Computed values

BF3 adsorbed on W(110) / rev-vdW-DF2 / d_min(F–W), adsorbate F to surface W 2.34 Å / d_min(B–W), adsorbate B to surface W 2.47 Å / max. F-B bond length (adsorbate) 1.43 Å